crystal & case & functional & remark & E$_{el}$(TS1, Si-O formation) − E$_{el}$(separated reactants) [kJ mol⁻¹] \\
\hline
Si-Si bond-breaking attack of OH⁻(aq) on the SiH$_{2}$(SiH$_{3}$)-SiH$_{3}$ cluster model of silicon & 1 extra explicit H2O, etchant concentration 1 mol/L, stepwise via adduct & ωB97M-V/SMD//B3LYP-D4 & this method missed its lab check; the vibrations don't confirm a saddle; with so few waters the separated reactants lie too high, so the etchant seems too reactive & -17.2 \\